DFT-PBEsol gives trigonal Ca₈CdMgSe₁₀ (space group P3m1) a volume of 30 Å³/atom. PET-MAD-S 1.6 (machine-learned potential) predicts that monoclinic Mo₂N₃W (space group C2/m) (C2/m order with 33% unlike pairs) has a volume of 10 Å³/atom.